Pt4Cu2Al9 in P-1, neutral Al vacancy (next to 6 Al and 5 Pt), 30-atom cell / r2SCAN / electronic DOS in a window of about ±0.4 eV centered on the Fermi energy: 0.229 states/eV per atom
MoSn₃S₄Te₄ in Cm, Bi-for-Te substitution (4-fold site), 1 in 8 / r²SCAN+SOC (remark: doubtful: the cells may differ in a second way, such as a distortion that only some of them made, so their differences needn't come from the stated change) / electronic DOS in a window of about ±0.4 eV centered on the Fermi energy: 0.416 states/eV per atom
Nb₂TiVS₆O₂ in C2/m / HSE06 / electronic DOS in a window of about ±0.4 eV centered on the Fermi energy: 0.113 states/eV per atom / spin polarisation near the Fermi level: 13.05 % / largest atomic spin magnetic moment: 1.804 Bohr magnetons
MoCu₃Te₄ in P-43m, P-for-Te substitution, 1 in 16 / r2SCAN / electronic DOS in a window of about ±0.4 eV centered on the Fermi energy: 0.621 states/eV per atom
Ti3HfCN3 in Pm-3m / HSE12s / electronic DOS in a window of about ±0.4 eV centered on the Fermi energy: 0.308 states/eV per atom
RhPd2In4 in I4/mmm / r²SCAN+SOC / electronic DOS in a window of about ±0.4 eV centered on the Fermi energy: 0.449 states/eV per atom
Co4Al13 in Pnnm, Si substituting for Al (site 8 of 15), 1 in 78 / HISS / electronic DOS in a window of about ±0.4 eV centered on the Fermi energy: 0.217 states/eV per atom
Cu₂GeS₃ in Imm2, Se-for-Ge substitution, 1 in 5 / r2SCAN (remark: doubtful: the average over energy may be far from the value at the Fermi level itself, and can even change the other way) / electronic DOS in a window of about ±0.4 eV centered on the Fermi energy: 0.205 states/eV per atom
BiSb₂GaTe₆ in P1 / rVV10 / electronic DOS in a window of about ±0.4 eV centered on the Fermi energy: 0.191 states/eV per atom
9R-BaRuO₃ in R-3m, Ca-for-Ba substitution (site 2 of 2), 1 in 6 / LDA / electronic DOS in a window of about ±0.4 eV centered on the Fermi energy: 0.592 states/eV per atom
Co₅PtAl₆ in Cmmm, neutral vacancy on the Co sublattice (site 2 of 3), 36-atom cell / EV93 / electronic DOS in a window of about ±0.4 eV centered on the Fermi energy: 0.478 states/eV per atom / spin polarisation near the Fermi level: 11.84 % / total spin magnetic moment of the cell: 1.536 Bohr magnetons / largest atomic spin magnetic moment: 0.337 Bohr magnetons
Ti₄ZnGa₁₁ in P4mm / HISS / electronic DOS in a window of about ±0.4 eV centered on the Fermi energy: 0.216 states/eV per atom